{"compound": "adsorbate-free Ge(100) with buckled Ge-Ge dimers in a p(2×2) arrangement", "system": "surface Ge atom (bonded to 3 Ge, and to N of the adsorbate; 0.6 Å below the adsorbate-free surface's top heavy atom; one of 2 alike) beside intact adsorbed Hf(NMe2)4, 0.78 nm⁻² coverage", "method": "r2SCAN ΔSCF on r2SCAN+rVV10 geometries", "remark": "its lab check passed, but had no case like this; a 3p hole stands in for the 3d one", "core-level Ge 3d5/2 binding energy (from the vacuum level of the adsorbate-free surface, calibrated to one measured line) [eV]": 33.97, "core-level Ge 3d5/2 binding-energy shift (relative to the substrate's own line) [eV]": 0.17, "initial-state part of the Ge 3d5/2 shift (relative to the substrate's own line) [eV]": 0.07, "final-state (screening) part of the Ge 3d5/2 shift (relative to the substrate's own line) [eV]": 0.10}